{"formula": "cation-ordered rock salt trilithium niobate", "case": "Sr at the Nb position (Sr(Nb)), on 1 of 4 sublattice sites", "xc": "DFT-HSE06", "substitution energy [eV]": 9.80}
{"formula": "HfBa₂Te₄", "sg": "P2₁/m", "xc": "DFT-HSE06", "theoretical maximum bandgap in the neighbourhood of the Fermi energy [eV]": 2.190, "theoretical E_LUMO − E_HOMO [eV]": 2.190}
{"formula": "ZrY₄N₅", "sg": "I4/m", "xc": "DFT-HSE06", "DOS within ~0.4 eV of E_F [states/eV per atom]": 0.128}
{"formula": "ordered CdS₀.₈Te₀.₂", "sg": "I4̄m2", "case": "Sb at the Te position (Sb(Te)), on 1 of 5 sublattice sites", "measured": "CdS0.8Te0.2 (alloy, wurtzite, P63mc): optical gap 2.0 eV (film, direct allowed transition, optical transmission)", "xc": "DFT-HSE06", "remark": "doubtful", "theoretical maximum bandgap in the neighbourhood of the Fermi energy [eV]": 0.767}
{"formula": "AgW (010)", "sg": "Cmme", "case": "8.9 Å thin film", "xc": "WC", "workfunction [eV]": 4.73}
{"formula": "Cu3Au-type SnPt₃", "case": "Al at the Pt position (Al(Pt)), on 1 of 24 sublattice sites", "xc": "DFT-r2SCAN", "lattice parameter a [Å]": 4.027, "doped-site bond distance d_avg, averaged over the 12 nearest neighbours [Å]": 2.801, "change in cell volume per atom [%]": 0.136}
{"formula": "HgPH₃", "sg": "P2₁/m", "xc": "HISS+SOC", "theoretical minimum direct band gap [eV]": 2.453, "median optical transition energy E_med [eV]": 4.740}
{"formula": "YLi₂RbCl₆", "sg": "R3̄", "case": "neutral Cl vacancy defect (Vac(Cl)), relative to the pure elements, supercell of 40 atoms", "xc": "WC", "remark": "doubtful: it includes the strain energy of another functional's geometry", "E_f [eV]": 4.87}
{"formula": "AlNi₂Mg (110)", "sg": "Fm3̄m", "case": "4.1 Å thin film", "xc": "DFT-PBEsol", "workfunction [eV]": 3.91}
{"formula": "Ca₄Al₆O₁₃ (C4A3)", "sg": "I4̄3m", "case": "Rh at the Al position (Rh(Al)), on 1 of 12 sublattice sites", "xc": "MS-B86bl", "total spin magnetic moment of the cell [μ_B]": 2.002, "largest local magnetic moment (spin contribution) [μ_B]": 1.311}
{"formula": "Sn₂ZrHfSe₈", "sg": "P3m1", "case": "P at the Se position (P(Se)) (site 7 of 8), on 1 of 32 sublattice sites", "xc": "r²SCAN+D3(BJ)", "lattice parameter a [Å]": 3.796, "lattice constant c [Å]": 24.53, "doped-site bond distance d_avg, averaged over the 3 nearest neighbours [Å]": 2.550, "change in cell volume per atom [%]": -1.298}
{"formula": "VMo₃Se₇Te", "sg": "Cm", "case": "I at the Se position (I(Se)) (site 3 of 5), on 1 of 28 sublattice sites", "xc": "SOGGA11", "DOS within ~0.4 eV of E_F [states/eV per atom]": 0.396}
{"formula": "Ga₂Mg₄Sr (100)", "sg": "Cmmm", "case": "9.0 Å thin film", "xc": "HISS", "remark": "doubtful: it includes the strain energy of another functional's geometry", "surface energy γ [J/m2]": 0.87}
{"formula": "ordered In₀.₂₅Al₀.₇₅P (010)", "sg": "Cm", "case": "3.9 Å thin film", "xc": "DFT-HSE06", "theoretical minimum direct band gap [eV]": 3.097}
{"formula": "BaSi₂ (barium silicide)", "sg": "P6/mmm", "case": "(101̄1)-oriented surface, 11.6 Å thin film", "xc": "DFT (LDA)", "workfunction [eV]": 3.24}
{"formula": "MnCrFe₂", "sg": "Immm", "xc": "DFT-r2SCAN", "remark": "doubtful", "bulk modulus K [GPa]": 96}